bulk diffusion of Ca in fcc Rh was studied in r2SCAN meta-GGA (remark: this method missed its lab check), where its energy of substitutional Ca above the most favourable Ca configuration there equals 0.00 eV and its relative stability of the Ca_Rh–V_Rh pair (energy above the most stable Ca state there) equals 1.36 eV.